{"compound": "low-density a-InGaZnO4 model with ρ = 4.75 g·cm⁻³", "system": "In atom (bonded to 5 O; to 4 O without the defect; 3.80 Å from the defect) at an O vacancy (charge +2; the missing O was bonded to 3 In; nearest metals In at 2.2 Å, In at 2.3 Å, In at 2.6 Å, Ga at 3.3 Å and Zn at 3.7 Å)", "method": "HSE06 on r2SCAN geometries", "remark": "such values missed their lab check, which had only other elements; a learned potential made the glass; includes a lasting rearrangement of the glass", "¹¹⁵In NQCC (C_Q) [MHz]": 170}